Calculated properties

α-gallium oxide in R-3c, substitutional copper on the gallium site, atoms exchanged with reservoirs of the pure elements; r²SCAN with HSE06 band edges (remark: not checked against measurements); formation energy (EF = Eg/2): 3.96 eV; stable charge state q at midgap EF: 0.00 e
N at the Σ5 (310)[001] symmetric tilt grain boundary in fcc Ir, interstitial, 4.28 solute atoms per nm²; r2SCAN (remark: the solute changed the boundary's structure); nearest-neighbour N–Ir spacing (minimum): 1.94 Å; Bader charge of the N solute: -0.89 e; expansion normal to the boundary relative to the clean boundary: 0.22 Å
amorphous HfO2 with 6.7 OH/nm², reaction O-H* + Ru(tmm)(CO)3 → O-Ru(CO)3(tmm·H)* (Ru(tmm)(CO)3 = tricarbonyl(trimethylenemethane)ruthenium), 1.19 nm² surface unit cell; ωB97M-V//r²SCAN+rVV10 (remark: r2SCAN+rVV10 missed its lab check on barriers; one patch of a glass that a learned potential made); activation barrier from the adsorbed state: 1.49 eV; energy of the transition state with respect to the separated reactants: 0.55 eV
Mo substituting for Si at the metastable form of the coincidence interface of tetragonal MoSi2(110) with O-terminated α-quartz SiO2(0001), one antisite atom per 1.59 nm², 9:7 coincidence of surface cells, 19° rotation, SiO2 strained by 4.4% and 4%; r2SCAN (remark: not checked against measurements; an idealized interface, with no sites tried inside the SiO2; the partner has distorted; the clean interface may be only metastable; the host has moments that may be an artifact; the conductor would break within itself first; the fracture surfaces are metastable; the bare oxygen-rich face may have a lower form); free-surface segregation energy of an antisite atom from a substitutional site in bulk MoSi2 to the MoSi2 fracture surface (negative if bound): -3.22 eV
cubic In3Mg in Pm-3m; PBEsol + Boltzmann transport with electron-phonon scattering (remark: the same calculation in r2SCAN missed its lab check); resistivity due to electron-phonon scattering at 295 K: 7.41 μΩ·cm; λ_mfp at 295 K, from ρλ/ρe-ph: 12.6 nm
β-silicon nitride, pair made of substitutional carbon on the nitrogen site and substitutional boron on the silicon site, defect charge +1, C1 point symmetry; PBEsol at r²SCAN's lattice; average B–N bond length over 3 bonds to the defect B: 1.488 Å; C–N bond length at the defect: 1.528 Å
thermal atomic layer deposition of Mo3Si from Mo(C6H6)2 followed by SiH3N(CH3)2 on the Si-terminated Mo3Si(110) surface, doses: 10 Pa for 2 s then 100 Pa for 10 s, with 5 s purges; a mean-field microkinetic model on r²SCAN+rVV10//rev-vdW-DF2 (worse than guessing on published processes) (remark: this model missed its lab check; the model has no sink for the precursor's carbon, so any that stays limits growth; no growth of Mo3Si, with solid C favoured; that may be false, as this functional puts deposition too far uphill); net areal density of Mo atoms added per cycle at 400 °C: 0.00 atoms/nm²; net areal density of Si atoms added per cycle at 400 °C: 0.00 atoms/nm²
amorphous SiO2 with one OH group to six Si (modelled as Si36O75H6), reaction Si-O + H2 → Si-H + H-O of one molecule with one Si-O bond, at one 1.61 Å bond picked as typical, with the attacked Si bonded to 4 O, and the leaving O to 2 Si at an angle of 134° to the bond, with the molecule beside it, before it reacts; r²SCAN+rVV10 (remark: the glass is a bond-switching model); interatomic distance from the attacked Si center to the leaving-group O: 1.61 Å; distance between the attacked Si and the attacking H of the molecule: 4.90 Å; distance d(H–H) between the molecule's attacking atom and the atom being transferred: 0.75 Å; separation between the departing oxygen and the hydrogen being transferred: 5.14 Å